First-principles data

ωB97M-V//ωB97X-D3(BJ) run on electron-induced dipolar dissociation of gaseous GeBr2I2 into Br⁻ and GeBrI2⁺ (remark: not checked against measurements) finished: reaction threshold energy from thermochemistry at 0 K = 7.45 eV
PBE0-D3(BJ)//ωB97X-D3(BJ) run on e + Ru(CO)2(PF3) → PF3 + Ru(CO)2+ + 2e (dissociative ionization, gas phase) (remark: not checked against measurements) finished: reaction threshold energy from thermochemistry at 0 K = 9.09 eV
CCSD(T)//ωB97X-D3(BJ) run on the gas-phase dissociative ionization e⁻ + SiHMe(OEt)2 → SiHMe(OEt)⁺ + OEt + 2 e⁻ (remark: not checked against measurements; a structure keeps a stray imaginary mode) finished: reaction threshold energy from thermochemistry at 0 K = 11.54 eV
PBE0-D3(BJ)//ωB97X-D3(BJ) run on the gas-phase dissociative electron attachment e⁻ + MoF2(OH) → MoF2 + OH⁻ (remark: not checked against measurements) finished: reaction threshold energy from thermochemistry at 0 K = 2.77 eV
PBE0-D3(BJ)//ωB97X-D3(BJ) run on the gas-phase ion-pair formation e⁻ + Ta(SiMe3)F4 → Ta(SiMe3)F3⁺ + F⁻ + e⁻ (remark: not checked against measurements) finished: reaction threshold energy from thermochemistry at 0 K = 9.31 eV
ωB97M-V//ωB97X-D3(BJ) run on process e⁻ + CH3CHFCH3 → CH3CHF + CH3⁻ (dissociative attachment, gas phase), parent molecule: 2-fluoropropane (remark: not checked against measurements) finished: reaction threshold energy from thermochemistry at 0 K = 3.84 eV
r2SCAN-D4//ωB97X-D3(BJ) run on gas-phase dissociative electron attachment e⁻ + BCl(NMe3) → BCl⁻ + NMe3 (remark: not checked against measurements) finished: reaction threshold energy from thermochemistry at 0 K = 0.43 eV
PBE0-D3(BJ)//ωB97X-D3(BJ) run on gas-phase ion-pair formation e⁻ + dmamp → (CH3)2NCH2C(CH3)2⁺ (rearranged) + O⁻ + e⁻, parent molecule: 1-dimethylamino-2-methyl-2-propoxyl radical (remark: not checked against measurements) finished: reaction threshold energy from thermochemistry at 0 K = 8.07 eV
B2GP-PLYP-D3(BJ)//ωB97X-D3(BJ) run on the gas-phase dissociative ionization e⁻ + SnHI3 → SnI3⁺ + H + 2 e⁻ (remark: not checked against measurements) finished: reaction threshold energy from thermochemistry at 0 K = 10.18 eV
B2GP-PLYP-D3(BJ)//ωB97X-D3(BJ) run on ReO2(OH)⁺ formation from gas-phase ReO3(OH) (e⁻ + ReO3(OH) → ReO2(OH)⁺ + O + 2e⁻) (remark: not checked against measurements) finished: reaction threshold energy from thermochemistry at 0 K = 15.46 eV
CCSD(T)//ωB97X-D3(BJ) run on the gas-phase dissociative ionization e⁻ + B2H6 → BH3⁺ + BH3 + 2 e⁻ (remark: not checked against measurements) finished: reaction threshold energy from thermochemistry at 0 K = 13.60 eV
B2GP-PLYP-D3(BJ)//ωB97X-D3(BJ) run on gas-phase dissociative ionization e⁻ + Te(SiMe3)F → TeF⁺ + SiMe3 + 2 e⁻ (remark: not checked against measurements) finished: reaction threshold energy from thermochemistry at 0 K = 11.95 eV
CCSD(T)//ωB97X-D3(BJ) run on SiF2Br⁺ formation from gas-phase SiF2ClBr (e⁻ + SiF2ClBr → SiF2Br⁺ + Cl + 2e⁻) (remark: not checked against measurements) finished: reaction threshold energy from thermochemistry at 0 K = 13.23 eV
CCSD(T)//ωB97X-D3(BJ) run on gas-phase dissociative ionization e⁻ + SnEt2 → SnEt + C2H5⁺ + 2 e⁻ (remark: not checked against measurements) finished: reaction threshold energy from thermochemistry at 0 K = 10.29 eV
r2SCAN-D4//ωB97X-D3(BJ) run on electron-induced dipolar dissociation of gaseous CH2FCl into H⁻ and CHFCl⁺ (remark: not checked against measurements) finished: reaction threshold energy from thermochemistry at 0 K = 11.79 eV
CCSD(T)//ωB97X-D3(BJ) run on electron-induced dipolar dissociation of gaseous Si(O)H into H⁻ and SiO⁺ (remark: not checked against measurements) finished: reaction threshold energy from thermochemistry at 0 K = 11.72 eV